Simulation summary

Crystal, Symmetry, Method, E_g (r2SCAN+SOC) [eV], observed
Ba1 Ce1 K2 Se4, P2/m, r2SCAN+SOC, 0.67, -
Ag1 As1 B2 O6, C2/c, r2SCAN+SOC, 2.19, -
Cd1 Ce1 Cl6, C2/m, r2SCAN+SOC, 1.50, -
BaSr2(BO3)2, C2/m, r2SCAN+SOC, 3.59, -
P1 Pd1 Te1, Pbcn, r2SCAN+SOC, 0.47, -
CdTl2SnPo4, I-42m, r2SCAN+SOC, 0.00, -
Be1 S4 Zn3, I-42m, r2SCAN+SOC, 3.35, -
Bi3 In1 S6, P2₁/m, r2SCAN+SOC, 0.64, -
K6 O1 Po2, P-3m1, r2SCAN+SOC, 1.32, -
Au1 Rh1 Se2, R-3m, r2SCAN+SOC, 0.17, -
Ga2 Mo3 O12, Pbcn, r2SCAN+SOC, 4.21, -
LuBiSe3, R3m, r2SCAN+SOC, 0.53, -
C10H8Ag3ClN2O4S2, C2/c, r2SCAN+SOC, 2.29, -
Mg1 O2 Zn1, P3m1, r2SCAN+SOC, 2.48, "Mg0.5Zn0.5O (alloy): band gap 4.5 eV (film, metastable solid solution)"
K1 Pb1 Sb1, P6₃mc, r2SCAN+SOC, 0.23, -
Cs2(SH)I, P21/m, r2SCAN+SOC, 3.86, -
Ag2 As2 K3 Rb1, Pm, r2SCAN+SOC, 1.46, -
F1 P1 Sr1 Zn1, P4/nmm, r2SCAN+SOC, 1.17, -
Ac2SeS2, P-3m1, r2SCAN+SOC, 2.82, -
Pb3O2Br2, Pnma, r2SCAN+SOC, 2.45, -
Al1 S9 Sb1 Y4, Aea2, r2SCAN+SOC, 2.60, -
As2 Fe1, Pnnm, r2SCAN+SOC, 0.49, band gap 0.22 eV (298 K)
Bi1 Cl1 O2 Zn1, P2₁/m, r2SCAN+SOC, 3.59, -
Ag1 B1 O2, Cc, r2SCAN+SOC, 1.67, -
CsRbPbBr4, I4mm, r2SCAN+SOC, 1.62, -
Bi1 Se2, C2/m, r2SCAN+SOC, 0.49, -
Ga1 Hg1 In1 Se4, I-4, r2SCAN+SOC, 1.13, -
(C₂H₁₀N₂)Br₂, C2/m, r2SCAN+SOC, 5.08, -
Cl2 Hf1 I4 Tl2, C2/m, r2SCAN+SOC, 2.27, -
C₈H₁₄N₄OS, P-1, r2SCAN+SOC, 3.13, -
ScWN3, P21/m, r2SCAN+SOC, 1.85, -
C₃₀H₂₈F₄N₁₂O₆, P-1, r2SCAN+SOC, 3.02, -